First-principles data

When Ca2PtPd3Ga4 in P-4m2 is calculated with PBEsol, the density of states within about 0.4 eV of the Fermi level is 0.463 states/eV per atom.

We ran PBEsol on Mg substituting for Pt in Cu3Au-type VPt3 (4.17% Mg) and found that its density of states within about 0.4 eV of the Fermi level is 0.963 states/eV per atom, its spin polarisation near the Fermi level is 71.81 % and its largest spin moment on one atom is 1.521 μB.

We ran r2SCAN on a neutral Si vacancy (site 6 of 12) in GeSi12C3 in P1 (32-atom cell) and found that its density of states within about 0.4 eV of the Fermi level is 0.123 states/eV per atom.

We ran LDA on C substituting for B in Mg2B in C2/m (1 in 18) and found that its density of states within about 0.4 eV of the Fermi level is 0.277 states/eV per atom.

When Hf6ZrNbN8 in C2 is calculated with r2SCAN, the density of states within about 0.4 eV of the Fermi level is 0.293 states/eV per atom and the energy of mixing from Hf3NbN4 and Hf3ZrN4 in the C2/c structure is -1.013 meV/atom.

We ran HSE06 on Ru2CoPtAl4 in Cmmm and found that its density of states within about 0.4 eV of the Fermi level is 0.240 states/eV per atom, its spin polarisation near the Fermi level is -3.28 % and its largest spin moment on one atom is 1.407 μB.

We ran PBEsol on Ba3YSb2O9 in P-3m1 and found that its density of states within about 0.4 eV of the Fermi level is 0.086 states/eV per atom.

We ran r2SCAN on a neutral Zn self-interstitial in PdNiZn5 in P4/mmm (28-atom cell) and found that its density of states within about 0.4 eV of the Fermi level is 0.322 states/eV per atom.

When Se substituting for S (site 2 of 3) in Y6SiS5 in C2/m (20% Se) is calculated with PBEsol, the density of states within about 0.4 eV of the Fermi level is 0.368 states/eV per atom.

We ran HSE06 on a neutral N interstitial in Pd4GaAl3 in R3 (32-atom cell) and found that its density of states within about 0.4 eV of the Fermi level is 0.185 states/eV per atom.

We ran r2SCAN on Zr substituting for Sc (12-fold site) in Sc3Zn9Al2 in C2/m (1 in 6) and found that its density of states within about 0.4 eV of the Fermi level is 0.427 states/eV per atom.

When TiAuAlGa in Pmmm is calculated with r2SCAN+rVV10, the density of states within about 0.4 eV of the Fermi level is 0.456 states/eV per atom.

When Ta substituting for Zr in Zr2N2Te in P-3m1 (1 in 12) is calculated with LDA, the density of states within about 0.4 eV of the Fermi level is 0.155 states/eV per atom.

When Bi substituting for Sb in Pt6CuSb in Fm-3m (1 in 4) is calculated with r2SCAN+SOC, the density of states within about 0.4 eV of the Fermi level is 0.707 states/eV per atom.

When Sn substituting for Bi in Cu4BiP10 in R3m (1 in 4) is calculated with PBEsol+D3(BJ), the density of states within about 0.4 eV of the Fermi level is 0.152 states/eV per atom.

When Ni substituting for Cu (site 3 of 5) in Ru2Co5Cu5 in P3m1 (20% Ni) is calculated with PBEsol, the density of states within about 0.4 eV of the Fermi level is 1.006 states/eV per atom, the spin polarisation near the Fermi level is -18.67 %, the net spin moment of the cell is 6.889 μB and the largest spin moment on one atom is 1.669 μB.

When As substituting for P (site 3 of 3) in Ga6Al2N5P3 in Cm (1 in 6) is calculated with HISS, the density of states within about 0.4 eV of the Fermi level is 0.010 states/eV per atom.

When Cl substituting for C in Nb2CN in P-6m2 (1 in 8) is calculated with PBEsol, the density of states within about 0.4 eV of the Fermi level is 0.366 states/eV per atom.

When Ni2BiSbP2 in P21 is calculated with MS-PBEl, the density of states within about 0.4 eV of the Fermi level is 0.365 states/eV per atom.

We ran HSE06 on a neutral Ge-site vacancy in Sc4GeS2 in P21/m (28-atom cell) and found that its density of states within about 0.4 eV of the Fermi level is 0.481 states/eV per atom.

We ran HSE06 on Sc6Ru5Fe in Immm and found that its density of states within about 0.4 eV of the Fermi level is 0.433 states/eV per atom, its spin polarisation near the Fermi level is -5.13 % and its largest spin moment on one atom is 3.061 μB.

We ran HSE06 on Sc5Sn3 in P63/mcm and found that its density of states within about 0.4 eV of the Fermi level is 0.481 states/eV per atom.

We ran OFR2 on Re substituting for Si in L12 Ni3Si (12.5% Re) and found that its density of states within about 0.4 eV of the Fermi level is 0.662 states/eV per atom.

When N substituting for S (6-fold site) in CsUCuS3 in Cmcm (1 in 18) is calculated with PBEsol+SOC, the density of states within about 0.4 eV of the Fermi level is 0.810 states/eV per atom, the net spin moment of the cell is 8.663 μB, the largest spin moment on one atom is 1.623 μB and the largest orbital moment on one atom, in size is 2.285 μB.

When Al substituting for Ni (6-fold site) in ScNi5 in P6/mmm (6.67% Al) is calculated with r2SCAN, the density of states within about 0.4 eV of the Fermi level is 0.863 states/eV per atom, the spin polarisation near the Fermi level is -32.40 % and the largest spin moment on one atom is 0.352 μB.

We ran r2SCAN on a neutral As antisite on the Bi site in SrBiAs in Cmcm (30-atom cell) (remark: doubtful: the cells may differ in a second way, such as a distortion that only some of them made, so their differences needn't come from the stated change) and found that its density of states within about 0.4 eV of the Fermi level is 0.337 states/eV per atom.

We ran HSE06 on bct In (remark: doubtful) and found that its density of states within about 0.4 eV of the Fermi level is 0.374 states/eV per atom.

We ran LDA on CsCl-type RuAl and found that its density of states within about 0.4 eV of the Fermi level is 0.736 states/eV per atom.

We ran PBEsol on P substituting for N in Sc2TiSnN in P4/mmm (1 in 6) and found that its density of states within about 0.4 eV of the Fermi level is 0.828 states/eV per atom.

When Au substituting for Pt (next to 8 Pt and 4 V) in TiVPt6 in P4/mmm (1 in 24) is calculated with r2SCAN+rVV10, the density of states within about 0.4 eV of the Fermi level is 0.610 states/eV per atom, the spin polarisation near the Fermi level is 48.11 %, the net spin moment of the cell is 6.747 μB and the largest spin moment on one atom is 1.863 μB.

We ran r2SCAN-L on TiSn2S2Te4 in C2/m and found that its density of states within about 0.4 eV of the Fermi level is 0.372 states/eV per atom.

When Sc2Ni3Zn in P63/mmc is calculated with optB88-vdW, the density of states within about 0.4 eV of the Fermi level is 0.665 states/eV per atom.